DFT results

Si (space group Fd-3m) (in shear on (110) along [1-10], other stresses relaxed) was studied in r2SCAN, where its bond length d of the most stretched Si–Si pair at a shear strain of 38.5% equals 2.391 Å and its bond length d of the most stretched Si–Si pair at a shear strain of 42% equals 2.395 Å.